Calculated properties

GGA-PBEsol gives arsenic replacing silicon in cubic Ta6GeSi in Pm-3 (1 in every 4 substituted) a N(E) within ~0.4 eV of E_F of 0.893 states/eV per atom. GGA-PBEsol predicts that neutral boron at an interstitial site in D019 WCo3 in P63/mmc (supercell of 24 atoms) has a N(E) within ~0.4 eV of E_F of 0.810 states/eV per atom, a spin polarization near the Fermi level of -2.93 %, a total spin magnetic moment of the cell of 2.139 μB and a maximum local spin moment of 0.184 μB. r²SCAN predicts that tetragonal Ru4GeB in P4mm has a N(E) within ~0.4 eV of E_F of 0.779 states/eV per atom. vdW-DF-C09 predicts that TiCoSi in P31m has a N(E) within ~0.4 eV of E_F of 0.698 states/eV per atom. LDA gives a neutral Tl vacancy in Pd5TlAs in P4/mmm (28-atom cell) a N(E) within ~0.4 eV of E_F of 0.340 states/eV per atom. GGA-PBEsol predicts that orthorhombic ZrB2 (zirconium diboride) in Cmmm has a N(E) within ~0.4 eV of E_F of 0.095 states/eV per atom, a direction-averaged Drude plasma frequency of 4.395 eV and a ρ × λ (directional average) of 23.42 10⁻¹⁶ Ω m². GGA-PBEsol gives tetragonal PtNiCu6 in P4/mmm (remark: doubtful) a N(E) within ~0.4 eV of E_F of 0.517 states/eV per atom. r²SCAN predicts that CsCl-type CaTl has a N(E) within ~0.4 eV of E_F of 0.457 states/eV per atom. PBE+D3(BJ) gives I substituting for Se (site 2 of 3) in Hf2Se3Te in P3m1 (1 in 12) a N(E) within ~0.4 eV of E_F of 0.252 states/eV per atom. GGA-PBE gives a neutral Ca vacancy in C15 CaPd2 in Fd-3m (24-atom cell) a N(E) within ~0.4 eV of E_F of 0.484 states/eV per atom. GGA-PBE gives trigonal Au3AgIn in P3m1 (remark: doubtful) a N(E) within ~0.4 eV of E_F of 0.317 states/eV per atom. LDA gives parkerite-type Pd3Bi2Se2 a N(E) within ~0.4 eV of E_F of 0.348 states/eV per atom.